Calculated properties

Task: estimate the r2SCAN with the coupling to phonons result for SrGaGe in #194.
Answer: linear specific heat coefficient γ$_{el}$ (r2SCAN, incl. any SOC correction) 4.16 mJ/(mol K²)

Task: estimate the r2SCAN with the coupling to phonons result for BaNi$_{2}$P$_{3}$ in #63.
Answer: linear specific heat coefficient γ$_{el}$ (r2SCAN, incl. any SOC correction) 5.81 mJ/(mol K²)

Task: estimate the r2SCAN with the coupling to phonons result for CaTi2N3 in Immm.
Answer: linear specific heat coefficient γ$_{el}$ (r2SCAN, incl. any SOC correction) 7.67 mJ/(mol K²)

Q: What does r2SCAN with the coupling to phonons give for Ti$_{3}$ON in #44 (spin-orbit: if heavy)?
A: The linear specific heat coefficient γ$_{el}$ (r2SCAN, incl. any SOC correction) is 12.37 mJ/(mol K²).

Q: What does r2SCAN with the coupling to phonons give for SrNiIn4 in Cmcm?
A: The linear specific heat coefficient γ$_{el}$ (r2SCAN, incl. any SOC correction) is 7.01 mJ/(mol K²).

Task: estimate the r2SCAN with the coupling to phonons result for NbMoC in #43.
Answer: linear specific heat coefficient γ$_{el}$ (r2SCAN, incl. any SOC correction) 4.65 mJ/(mol K²)

Q: What does r2SCAN with the coupling to phonons give for BaPd3As in Imma?
A: The linear specific heat coefficient γ$_{el}$ (r2SCAN, incl. any SOC correction) is 4.22 mJ/(mol K²).

Q: What does Eliashberg theory (on r2SCAN's linear response, with PBEsol's spin-orbit correction) give for HfZr5N4 in C2/m?
A: The linear specific heat coefficient γ$_{el}$ (r2SCAN, incl. any SOC correction) is 16.91 mJ/(mol K²), the anisotropic Migdal–Eliashberg critical temperature T$_{c}$ (r²SCAN, SOC-corrected where applicable) is 3.5 K, the electron-phonon coupling constant λ is 0.59, the superconducting transition temperature from isotropic Eliashberg theory is 3.3 K, the r2SCAN pairing gap variation over the Fermi surface, with spin-orbit correction if any is 44 % and the clean-limit λ$_{L}$ (r2SCAN, SOC-corrected where applicable) is 74 nm.

Task: estimate the Eliashberg theory (on r2SCAN's linear response, with PBEsol's spin-orbit correction) result for W$_{5}$Al in #65.
Answer: linear specific heat coefficient γ$_{el}$ (r2SCAN, incl. any SOC correction) 7.69 mJ/(mol K²), anisotropic Migdal–Eliashberg critical temperature T$_{c}$ (r²SCAN, SOC-corrected where applicable) 0.0 K, r2SCAN electron-phonon coupling constant λ including any spin-orbit correction 0.29, superconducting critical temperature T$_{c}$ (isotropic Migdal–Eliashberg, r2SCAN, with any spin–orbit coupling correction) 0.0 K, electron–phonon coupling constant times mean square phonon energy 126 meV² and logarithmic average phonon frequency ω$_{log}$ in r2SCAN, including any spin-orbit correction 18.9 meV

Task: estimate the r2SCAN with the coupling to phonons result for Sr$_{2}$Cu$_{6}$P$_{5}$ in #139.
Answer: linear specific heat coefficient γ$_{el}$ (r2SCAN, incl. any SOC correction) 7.90 mJ/(mol K²)

Q: What does r2SCAN with the coupling to phonons give for ZrB (zirconium monoboride) in #166?
A: The linear specific heat coefficient γ$_{el}$ (r2SCAN, incl. any SOC correction) is 1.72 mJ/(mol K²).

Task: estimate the r2SCAN with the coupling to phonons result for Ba$_{3}$Al$_{2}$Ge$_{3}$ in #189 (spin-orbit: if heavy).
Answer: linear specific heat coefficient γ$_{el}$ (r2SCAN, incl. any SOC correction) 11.14 mJ/(mol K²)